DFT results

Within r2SCAN, CaPbZrHfO6 [I-4] (remark: doubtful) is found to have a CBM effective mass of 0.47 mₑ.
Al5PAs2Sb2 [Imm2] (constrained to the Ga5PAs2Sb2 lattice) was studied in PBE, where its CBM effective mass equals 0.36 mₑ.